Computed values

1. tetragonal Au2MnMg (space group P4/mmm): PBEsol average DOS within approximately ±0.4 eV of the Fermi level 0.424 states/eV per atom, spin polarization near the Fermi level -30.15 %, maximum site-projected spin moment 3.934 μB
2. D022 Pd3Ta (space group I4/mmm), Au-for-Pd substitution (site 2 of 2), 1 in 27: PBEsol average DOS within approximately ±0.4 eV of the Fermi level 0.395 states/eV per atom
3. L12 Co3Ta (space group Pm-3m), Pd-for-Ta substitution, 1 in 8: PBEsol average DOS within approximately ±0.4 eV of the Fermi level 1.181 states/eV per atom, spin polarization near the Fermi level -29.89 %, net spin magnetic moment per cell 16.14 μB, maximum site-projected spin moment 0.914 μB
4. tetragonal Pt3CoFe2 (space group P4/mmm): r2SCAN+rVV10 average DOS within approximately ±0.4 eV of the Fermi level 0.670 states/eV per atom, spin polarization near the Fermi level -57.27 %, maximum site-projected spin moment 3.268 μB
5. cubic AlIn7 (space group Fm-3m): WC (remark: doubtful) average DOS within approximately ±0.4 eV of the Fermi level 0.576 states/eV per atom
6. monoclinic Sc6P2As3Sb (space group C2/m): r2SCAN-L average DOS within approximately ±0.4 eV of the Fermi level 0.137 states/eV per atom
7. orthorhombic Sn2Ti5Zr (space group Pmm2): r2SCAN average DOS within approximately ±0.4 eV of the Fermi level 0.999 states/eV per atom, Ti3Sn–Zr3Sn mixing energy (Pmmn endmembers as reference) 27.80 meV per atom
8. cubic AlZnPtRu (space group F-43m), neutral Zn-on-Ru antisite, 32-atom cell: r2SCAN average DOS within approximately ±0.4 eV of the Fermi level 0.235 states/eV per atom
9. tetragonal Zn4YMg8 (space group I4/mmm), Cd-for-Mg substitution (14-fold site), 1 in 32: PBEsol average DOS within approximately ±0.4 eV of the Fermi level 0.348 states/eV per atom
10. hexagonal PdPt3CaB (space group P6/mmm): HISS average DOS within approximately ±0.4 eV of the Fermi level 0.319 states/eV per atom, Hill shear modulus 63.24 GPa, VRH-averaged elastic modulus E 167.8 GPa, elastic constant C11 263.9 GPa, elastic constant C12 116.6 GPa, elastic constant C13 100.5 GPa
11. Sc4PdNi3 (space group R-3m), Au substituting for Pd, 1 in 4: r2SCAN+SOC average DOS within approximately ±0.4 eV of the Fermi level 0.658 states/eV per atom
12. rhombohedral BiY2Te (space group R-3m), S-for-Te substitution, 1 in 7: r2SCAN average DOS within approximately ±0.4 eV of the Fermi level 0.374 states/eV per atom